Calculated properties

crystal, symmetry, system, method, remark, result
tetragonal CeGa6Ni, P4/mmm, "neutral vacant Ce site, 32-atom host supercell", DFT (PBEsol), -, average nearest-neighbor outward relaxation at the defect site -0.031 angstrom; maximum change in position of a host atom 0.161 angstrom
hexagonal AsBeNa, P6_3/mmc, "neutral vacant As site, 54-atom host supercell", vdW-DF2, -, calculated width of the largest electronic gap close to EF 0.799 eV; calculated energy gap between occupied and unoccupied states 0.000 eV
monoclinic LaS3Y, P2_1/m, "substitutional As impurity at the S site (5-fold site), site fraction 1/24", optB88-vdW, -, net spin magnetization integrated over the cell 0.998 μB
tetragonal CdMg4O5, I-4, -, DFT (PBEsol), -, median of the energy distribution of optical transitions 7.797 eV
tetragonal CsF2, I4/mmm, "(001) slab, 17.8 Å thick", HSE06 hybrid DFT, -, WF 7.36 eV
GaAl3InBP6, Cm, -, DFT (PBEsol), -, volume 19.5 Å³/atom
L11 PtCu, R-3m, "Mo substituting for Cu, 1 in 16", r2SCAN meta-GGA, -, substitution energy 0.85 eV
CaCuAl, I4/mmm, "(100) surface, 8.6 Å film", optB86b-vdW, doubtful, DOS within ~0.2 eV of EF 0.493 states/eV per atom
N5Zr4, -, "(100)-oriented film, thickness ≈ 11 Å, O substituted for the outermost N", DFT (PBEsol), -, calculated E_gap 0.00 eV
monoclinic HfTe4W, Cm, -, rev-vdW-DF2, -, calculated E_gap 0.00 eV
monoclinic HfMoSe8Sn2, C2/m, -, r2SCAN+rVV10, not the ground state, formation enthalpy -0.67 eV atom⁻¹
Ta8Nb2C5, P-1, "Ti substituting for Ta (site 1 of 4), 1 in 16", DFT (PBEsol), -, substitution energy -0.11 eV
monoclinic Ag7Au3, C2/m, -, DFT (PBEsol), -, formation enthalpy -0.05 eV atom⁻¹
tetragonal PtRh4, I4/m, -, DFT (PBEsol), -, lowest Γ-point phonon frequency excluding acoustic modes (imaginary reported as negative) 157.2 cm⁻¹
monoclinic Ba2O8Zr3, C2/m, -, rigid-ion Morse (force field), without LO-TO splitting, highest Γ-point phonon frequency 767 cm⁻¹
orthorhombic CdO3Sn, Pnma, "(001) slab, 11.0 Å thick", r2SCAN+rVV10, -, ionisation energy 6.87 eV
HfTi2Ir2PdZnIn2, Amm2, -, DFT-LDA, -, DOS within ~0.4 eV of EF 0.565 states/eV per atom
monoclinic As2Ca4CdMgP2, Cm, -, r2SCAN meta-GGA, -, volume 24.7 Å³/atom
Fe3B4, Immm, "Ga substituting for B (9-fold site), 1 in 20", DFT (PBEsol), -, substitution energy 2.48 eV
orthorhombic CuMnPt3, Cmcm, "(001) slab, 7.7 Å thick", HSE12s, not the ground state, calculated E_gap 0.00 eV
monoclinic O6Pb2RuSr, P2_1/c, "(001) slab, 4.1 Å thick", r2SCAN meta-GGA, -, maximum spin magnetic moment on a single atom 0.000 μB
hexagonal In2SeTe, P6_3mc, -, GW (G0W0@r2SCAN), -, calculated minimum direct band gap 1.092 eV
trigonal In6MgSn2, P-3m1, "(10-11) slab, 8.2 Å thick", DFT (PBEsol), -, WF 3.98 eV
orthorhombic Co5FeMn6, Immm, "(001) slab, 5.9 Å thick", vdW-DF-C09, -, net magnetization 1.78 μB per atom